[r2SCAN+rVV10] H-covered Ge(111), reaction GaCl3(g) + H* → GaCl2* + HCl(g) (exchange with a surface group; the two bonds swap partners) at a surface Ge atom, 1.25 nm² cell: Ga-Ge distance at the transition state (a bond that the reaction forms) = 2.60 Å, Cl-H distance at the transition state (a bond that the reaction forms) = 1.65 Å, Ge-H distance at the transition state (a bond that the reaction breaks) = 1.90 Å, Ga-Cl distance at the transition state (a bond that the reaction breaks) = 2.39 Å, lower bound on the transition state's imaginary frequency = 778 cm-1